Calculated properties

amorphous Sb$_{43}$Ge$_{24}$Se$_{26}$Te$_{7}$ was studied in r2SCAN+rVV10 (remark: a learned potential made the glass), where its density equals 5.55 g/cm³.
Within r2SCAN+rVV10, amorphous Sb23Ge6In6Te65 (remark: a learned potential made the glass) is found to have a density of 5.768 g/cm³, a Young's modulus of 22.619 GPa, a mean coordination of 2.780, a mean bond length of 2.863 Å and a formation energy of -0.032 eV/atom.
amorphous Ta40Hf28Al16Zr16 oxide was studied in r2SCAN+rVV10 (remark: a learned potential made the glass), where its density equals 7.35 g/cm³.
Within r2SCAN+rVV10, amorphous As$_{35}$Sb$_{12}$Te$_{53}$ (remark: a learned potential made the glass) is found to have a density of 5.492 g/cm³, a Young's modulus of 20.751 GPa, a mean coordination of 2.600, a mean bond length of 2.714 Å and a formation energy of 0.084 eV/atom.
amorphous 43Al$_{2}$O$_{3}$-51.9GeO$_{2}$-5.2B$_{2}$O$_{3}$ (mol%) was studied in r2SCAN+rVV10 (remark: a learned potential made the glass), where its density equals 3.637 g/cm³, its Young's modulus equals 110.239 GPa, its mean coordination of the cations equals 4.482, its mean bond length equals 1.783 Å and its formation energy equals -2.572 eV/atom.
amorphous Si$_{0.5}$La$_{0.31}$Zr$_{0.19}$O$_{0.942}$N$_{0.602}$ was studied in r2SCAN+rVV10 (remark: a learned potential made the glass), where its density equals 4.63 g/cm³.
Within r2SCAN+rVV10, amorphous 34.8Nb$_{2}$O$_{5}$-43.5HfO$_{2}$-10.1Ta$_{2}$O$_{5}$-11.6TiO$_{2}$ (mol%) (remark: a learned potential made the glass) is found to have a density of 5.943 g/cm³, a Young's modulus of 85.418 GPa, a mean coordination of the cations of 5.775, a mean bond length of 1.999 Å and a formation energy of -3.127 eV/atom.
Within r2SCAN+rVV10, amorphous 74SiO$_{2}$-18MgO-8TiO$_{2}$ (mol%) (remark: a learned potential made the glass) is found to have a density of 2.434 g/cm³, a Young's modulus of 65.181 GPa, a mean coordination of the cations of 4.123, a mean bond length of 1.718 Å and a formation energy of -2.974 eV/atom.
Within r2SCAN, amorphous Fe$_{59}$B$_{25}$Co$_{16}$ (remark: a learned potential made the glass) is found to have a density of 7.433 g/cm³, a mean coordination of 12.135, a mean bond length of 2.430 Å and a formation energy of -0.002 eV/atom.
amorphous 42.9Al$_{2}$O$_{3}$-49.6SiO$_{2}$-7.5B$_{2}$O$_{3}$ (mol%) was studied in r2SCAN+rVV10 (remark: a learned potential made the glass), where its density equals 2.679 g/cm³, its Young's modulus equals 102.343 GPa, its mean coordination of the cations equals 4.199, its mean bond length equals 1.718 Å and its formation energy equals -3.024 eV/atom.
Within r2SCAN+rVV10, amorphous 37.9La$_{2}$O$_{3}$-23.4Ga$_{2}$O$_{3}$-22.6WO$_{3}$-16.1SiO$_{2}$ (mol%) (remark: a learned potential made the glass) is found to have a density of 5.848 g/cm³, a Young's modulus of 75.422 GPa, a mean coordination of the cations of 5.803, a mean bond length of 2.226 Å and a formation energy of -2.985 eV/atom.
amorphous Al$_{0.8}$Sc$_{0.2}$O$_{0.83}$N$_{0.447}$ was studied in r2SCAN+rVV10 (remark: a learned potential made the glass), where its density equals 3.24 g/cm³.